Computed values

MACE-MPA-0 (machine-learned potential) predicts that monoclinic In₂Ge₂O₇ (shear strain of +2.4% between the [100] and [010] directions) has a lowest optical phonon at the zone centre (negative if imaginary) of -35.45 cm⁻¹. r2SCAN meta-GGA predicts that NbTlOBr₄ [C2] (4 GPa) has a computed smallest direct gap of 1.329 eV. HSE06 hybrid DFT gives Sc₃C₂ [P3̄m1] (5 GPa) a volume of 15.7 Å³/atom. SevenNet-0 (machine-learned potential) predicts that TaCrBa₂SO₅ [I4mm] (remark: not the ground state) has a lowest optical phonon at the zone centre (negative if imaginary) of 74.31 cm⁻¹. DFT (PBEsol) predicts that Zr₂BS MAX phase has a resistivity from phonons at 300 K (in the basal plane) of 24.77 μΩ cm, a resistivity from phonons at 300 K (along c) of 90.70 μΩ cm, an electron-phonon coupling constant λ of 0.462 and an electrons' mean free path at 300 K of 4.699 nm. DFT (PBEsol) gives In₂LiPd [Fm3̄m] a volume of 17.3 Å³/atom. r2SCAN meta-GGA predicts that PdSrBr₆ [R3̄] has a lowest optical phonon at the zone centre (negative if imaginary) of 52.66 cm⁻¹. r2SCAN meta-GGA gives ordered AlP₀.₂₅As₀.₂₅Sb₀.₅ [P4̄m2] a volume of 25.3 Å³/atom. r2SCAN meta-GGA gives La6MnZnN2 [I4/mmm] (+2.4% biaxial strain in the (110) plane) (remark: doubtful: the cell isn't fully relaxed) a lowest optical phonon at the zone centre (negative if imaginary) of -227.7 cm⁻¹. HSE06 hybrid DFT predicts that Sc2AuZnSi2 [P-6m2] (remark: doubtful: it relaxed to a cell whose proportions differ from the given one's by over 8%; without LO-TO splitting) has a highest zone-center phonon frequency of 371 cm-1. DFT (PBEsol) predicts that LaEr2Ga [P4/mmm] has a density of 8.191 g/cm³, a mean distance to the nearest neighbour of 3.157 Å, a lattice constant a of 3.517 Å, a lattice constant c of 8.900 Å and a mean distance from the Ga site to its 12 nearest neighbours of 3.197 Å. r²SCAN-L gives Ga6N2P2SbAs [P1] (on the lattice of Al6N2P2SbAs) a density of states within about 0.4 eV of the Fermi level of 0.051 states/eV per atom. HSE06 hybrid DFT gives In₂Ag₂MgSr [P3̄m1] (shear strain of +3% between the [11̄00] and [0001] directions) (remark: without LO-TO splitting) a highest zone-center phonon frequency of 181 cm-1. r2SCAN meta-GGA gives MgZrRuAu [P4mm] a computed band gap of 0.00 eV. SevenNet-l3i5 (machine-learned potential) gives Mn₃Nb₂Ti [P4/mmm] (uniaxial strain ∥ [100]: -0.5%) a volume of 14.0 Å³/atom. GLLB-SC predicts that Sr₂GeO₄ [I4/mmm] (+1.5% (001) biaxial strain) has a computed band gap of 5.04 eV. r2SCAN meta-GGA gives VGaO₄ [C2/m] a computed band gap of 2.57 eV. HSE06 hybrid DFT predicts that hexagonal perovskite NiBaO₃ (+1% (0001) biaxial strain) has a computed smallest direct gap of 3.240 eV. r2SCAN meta-GGA gives Rb₄NaNBr₂ [R3̄m] a volume of 34.6 Å³/atom. SG4 gives TaZrSi [I4/mmm] (remark: without LO-TO splitting) a highest zone-center phonon frequency of 357 cm-1. HSE06 hybrid DFT gives BiScSr₂O₆ [R3̄] a lowest optical phonon at the zone centre (negative if imaginary) of -31.08 cm⁻¹. r²SCAN+SOC predicts that BeCu₂SiS₃Se [Cm] has a mean electron effective mass of 0.42 m_e. DFT (PBEsol) gives Al4SnSiTe2 [I-4] a bulk modulus of 51 GPa. r2SCAN meta-GGA predicts that GaAl3PAs3 [Amm2] (-3% biaxial strain in the (001) plane) has an energy relative to the unstrained cell of 16.96 meV/atom and a mean in-plane stress, positive in tension of -4.185 GPa. GAM predicts that Sb₃Se₂ [R3̄m] (-1.2% (0001) biaxial strain) has a volume of 31.9 Å³/atom. DFT (PBEsol) predicts that TiGeO₄ [P4̄2₁m] has a volume of 9.9 Å³/atom. DFT (PBEsol) predicts that ordered Cd₀.₂Zn₀.₈Te [R3m] has an elastic Debye temperature of 207.0 K. r2SCAN meta-GGA gives VTaC₂ [Pmmn] a density of 10.46 g/cm³, a mean distance to the nearest neighbour of 2.124 Å, a lattice constant a of 3.071 Å, a lattice constant b of 4.336 Å, a lattice constant c of 6.104 Å and a mean distance from the V site to its 6 nearest neighbours of 2.143 Å. SG4 gives Cd₆Se₃Te₂S [P31m] a formation energy of -0.46 eV/atom. HSE06 hybrid DFT gives Al₄GaSb₂N₃ [C2] a computed band gap of 0.00 eV. SevenNet-l3i5 (machine-learned potential) predicts that Ga₃NAs₂ [P3m1] (1.5 GPa) has a volume of 19.0 Å³/atom. PET-MAD-S 1.6 (machine-learned potential) predicts that Ag₂Pt₆B [Fm3̄m] has a lowest optical phonon at the zone centre (negative if imaginary) of 72.44 cm⁻¹.